{"compound": "AgSnAs", "space_group": "No. 131", "method": "DFT (PBEsol)", "remark": "without LO-TO splitting", "highest zone-center phonon frequency [cm-1]": 279}